Calculated properties

| Compound | Space group | System | Method | Remark | Substitutional energy [eV] |
|---|---|---|---|---|---|
| TaPb2ScO6 | Amm2, #38 | Bi incorporated on the Pb sublattice (Bi_Pb), 1 in 6 | r2SCAN+SOC | doubtful: it includes the strain energy of another functional's geometry | 2.08 |
| D022 Al3V | - | In incorporated on the Al sublattice (In_Al) (site 1 of 2), 1 in 27 | r2SCAN+SOC | doubtful: it includes the strain energy of another functional's geometry | 1.20 |
| PtTiSTe3 | Pm, #6 | Se incorporated on the Te sublattice (Se_Te) (site 2 of 3), 1 in 12 | PBE+D3(BJ) | - | -0.05 |
| Si4GeC3 | P-43m, #215 | Sn incorporated on the Si sublattice (Sn_Si), 1 in 16 | optB88-vdW | doubtful: it includes the strain energy of another functional's geometry | 1.79 |
| Ba2CsPI2 | P-6m2, #187 | Te incorporated on the I sublattice (Te_I), 1 in 8 | PBE+D3 | doubtful: it includes the strain energy of another functional's geometry | 1.58 |
| ZnSiN2 | P3m1, #156 | Al incorporated on the Si sublattice (Al_Si), under +1.2% of biaxial strain in the (0001) plane (on the ordered crystal's own axes), 1 in 9 | GGA-PBE | - | -0.94 |
| MAX-phase AlTi2N | - | S incorporated on the N sublattice (S_N), 1 in 8 | PET-OMAD-S (machine-learned potential) | - | 2.58 |
| WNbCSi | Pmm2, #25 | As incorporated on the Si sublattice (As_Si), 1 in 8 | MACE-MPA-0 (machine-learned potential) | - | -0.23 |
| NbTaY2O8 | C2, #5 | Hf incorporated on the Y sublattice (Hf_Y) (site 2 of 2), 1 in 4 | PET-OMat-S (machine-learned potential) | - | 1.33 |
| β-Si3N4 | - | S incorporated on the N sublattice (S_N) (site 1 of 2), 1 in 16 | GGA-PBEsol | doubtful: it includes the strain energy of another functional's geometry | 4.92 |
| ZrTiTe4 | P2/m | Hf substituting for Ti, 1 in 4 | GGA-PBE | doubtful: it includes the strain energy of another functional's geometry | -0.47 |
| AlGa2As3 | P2, #3 | Sb incorporated on the As sublattice (Sb_As) (next to 2 Al and 2 Ga), 1 in 12 | r²SCAN | doubtful: it includes the strain energy of another functional's geometry | 0.84 |
| ordered Sn0.25Si0.25Ge0.5 | P3m1, #156 | Bi incorporated on the Sn sublattice (Bi_Sn) (site 3 of 3), 1 in 9 | GGA-PBE | doubtful: it includes the strain energy of another functional's geometry | 0.89 |
| TaWS2Se2 | P-6m2, #187 | In incorporated on the Ta sublattice (In_Ta), 1 in 4 | PET-OMat-S (machine-learned potential) | doubtful: it includes the strain energy of another functional's geometry | 3.77 |
| TaNbSe2Te2 | P-6m2 | V substituting for Nb, 1 in 4 | PBE+D3(BJ) | - | 0.68 |
| Ti2LaKO6 | Amm2, #38 | Bi incorporated on the La sublattice (Bi_La), 1 in 4 | GGA-PBEsol | doubtful: the cells may differ in a second way, such as a distortion that only some of them made, so their differences needn't come from the stated change | 6.38 |
| NbSiAs | P4/nmm | Ge substituting for Si, 1 in 8 | SevenNet-0 (machine-learned potential) | - | 0.42 |
| AlB2-type YB2 | P6/mmm | S substituting for B, 1 in 16 | PW91 | doubtful: it includes the strain energy of another functional's geometry | -0.71 |
| AlFeLa2O6 | R-3, #148 | Hg incorporated on the Al sublattice (Hg_Al), 1 in 4 | GGA-PBEsol | doubtful | 8.47 |
| Ti2Y2GeSi | P4mm, #99 | Ga incorporated on the Ge sublattice (Ga_Ge), 1 in 4 | PET-OMat-S (machine-learned potential) | - | 0.88 |
| ZnFe2LiAs2 | P4mm, #99 | In incorporated on the Li sublattice (In_Li), 1 in 4 | r²SCAN | doubtful: it includes the strain energy of another functional's geometry | 1.71 |
| Ga4Te3Se | P3m1 | Br substituting for Te (site 2 of 3), 1 in 12 | PET-OMat-S (machine-learned potential) | doubtful: it includes the strain energy of another functional's geometry | -0.08 |
| PdTiMoS6 | Cm | Sb substituting for S (site 4 of 6), 1 in 18 | PET-OMat-S (machine-learned potential) | doubtful: it includes the strain energy of another functional's geometry | 0.86 |
| sudburyite (PdSb) | P63/mmc | Pt substituting for Pd, 1 in 16 | r²SCAN | doubtful: it includes the strain energy of another functional's geometry | -0.04 |
| GaTlSSe | P3m1, #156 | Sb incorporated on the Se sublattice (Sb_Se) (next to 3 Ga), 1 in 8 | vdW-DF-cx | doubtful: it includes the strain energy of another functional's geometry | 1.74 |
| ordered Ge1.5Sn1.5N4 | R-3m, #166 | Bi incorporated on the Sn sublattice (Bi_Sn), 1 in 6 | LDA | doubtful: it includes the strain energy of another functional's geometry | 3.17 |
| β-MoGe2 | - | Ti incorporated on the Mo sublattice (Ti_Mo), 1 in 9 | PET-OMat-S (machine-learned potential) | - | -0.68 |
| Al5CuMoW | P4/mmm, #123 | Hf incorporated on the Mo sublattice (Hf_Mo), 1 in 4 | SevenNet-0 (machine-learned potential) | - | 0.13 |
| ZrNi4Zn | F-43m | Sc substituting for Zr, 1 in 4 | GGA-PBEsol | - | 0.07 |
| AlGaIn2O6 | R3, #146 | Cd incorporated on the Ga sublattice (Cd_Ga), 1 in 4 | MACE-MPA-0 (machine-learned potential) | - | 2.75 |
| face-centered cubic Cu | - | substitutional Zn dopant (Zn_Cu), 1 in 27 | PET-OMat-S (machine-learned potential) | - | -0.27 |
| cubic perovskite SnBaO3 | - | Li incorporated on the Ba sublattice (Li_Ba), 1 in 8 | GGA-PBEsol | - | 4.98 |